DFT results

According to r2SCAN+rVV10, a free-standing (100) film of 4 cation layers cut from cubic (Fm-3m) ZrO2 (bare) (remark: not checked against measurements; the film left that phase as it relaxed, and what it became depends on the search) has a mean cation–anion bond length in cation layer 1 (numbered from the surface, average of the two faces) of 2.050 Å and a mean cation–anion bond length in cation layer 2 (numbered from the surface, average of the two faces) of 2.104 Å.

At the r2SCAN+rVV10 level, a freestanding (101)-oriented tetragonal HfO2 (P42/nmc) thin film with a thickness of 5 cation layers (indices based on a 3.6 × 3.6 × 5.2 Å unit cell, F substituted for 4 O per 45 Å² on each face, 2 F per O removed) (remark: not checked against measurements; it may have no barrier to the lower form; only metastable) shows a mean cation–anion bond length in cation layer 1 (numbered from the surface, average of the two faces) of 2.089 Å, a mean cation–anion bond length in cation layer 2 (numbered from the surface, average of the two faces) of 2.111 Å and a mean cation–anion bond length in cation layer 3 (numbered from the surface, average of the two faces) of 2.133 Å.